Q: What does DFT-PBEsol give for Ga$_{3}$PAsSb (Cmc2$_{1}$, #36) (remark: without LO-TO splitting)?
A: The top optical phonon is 351 cm-1.

Task: estimate the DFT-PBEsol result for SrPt$_{2}$ZnGe (I$\bar{4}$m2, #119) (remark: without LO-TO splitting).
Answer: top optical phonon 203 cm-1